1. gadolinium titanium tantalate [Pnc2]: r2SCAN density 7.42 g/cc, energy above the lowest-energy combination of other phases 9 meV per atom, cohesive energy E_c 7.20 eV/atom
2. ZnCu4Th [F-43m]: LDA density 10.47 g/cc, total density of states (TDOS) at E_F 0.14 per eV per atom
3. Mg7Cu2O9 [I4/mmm]: r2SCAN+U density 4.34 g/cc, energy above the lowest-energy combination of other phases 39 meV per atom
4. NiHg2Ag2F18 [P-3]: r2SCAN+rVV10 density 5.65 g/cc, energy above the lowest-energy combination of other phases 16 meV per atom, cohesive energy E_c 2.49 eV/atom
5. OsRu7Zr8Te8 [F-43m]: r2SCAN density 8.81 g/cc, energy above the lowest-energy combination of other phases 24 meV per atom, cohesive energy E_c 5.62 eV/atom
6. Zr2CsAs2N [I4/mmm]: r2SCAN density 5.18 g/cc, energy above the lowest-energy combination of other phases 146 meV per atom, cohesive energy E_c 4.91 eV/atom
7. beta-hafnium oxide phosphate: r2SCAN density 5.50 g/cc, cohesive energy E_c 6.58 eV/atom
8. B19 WIr [Pmma]: r2SCAN density 20.99 g/cc, cohesive energy E_c 7.85 eV/atom, total density of states (TDOS) at E_F 0.59 per eV per atom
9. Mg2Sc6B8F [P3m1]: r2SCAN density 3.19 g/cc, energy above the lowest-energy combination of other phases 38 meV per atom, cohesive energy E_c 5.53 eV/atom, total density of states (TDOS) at E_F 0.41 per eV per atom
10. PbSiC2 [P3m1]: r2SCAN density 7.65 g/cc, energy above the lowest-energy combination of other phases 986 meV per atom, cohesive energy E_c 4.84 eV/atom
11. Ba4Sm2Cu5TaO14 [P4/mbm]: r2SCAN density 7.16 g/cc, energy above the lowest-energy combination of other phases 0 meV per atom, total density of states (TDOS) at E_F 0.08 per eV per atom
12. KCu3O4 [P4/mmm]: r2SCAN+U+rVV10 density 4.41 g/cc, energy above the lowest-energy combination of other phases 51 meV per atom